Calculated properties

Compound; Symmetry; Functional; Volume [Å³ per atom]
Sc2PdGa3; P3m1; DFT (PBEsol); 17.4
TlGeSbI6; P312; PET-OMat-S (machine-learned potential); 45.5